Compound, Symmetry, System, Method, Surface energy per unit area [J m-2]
InCdBr3, Pnma, "(010) surface, 8.1 Å film", PET-OMat-S (machine-learned potential), 0.1